Calculated properties

HSE06+D3(BJ) gives a substitutional silicon impurity at the gallium site (Si_Ga) (next to 1 Ga and 3 Se) in In2Ga2Se3Te (space group No. 1) (substituted fraction x = 1/8) a calculated widest band gap in the vicinity of the Fermi level of 1.000 eV and a calculated ε(lowest unoccupied) − ε(highest occupied) of 0.000 eV.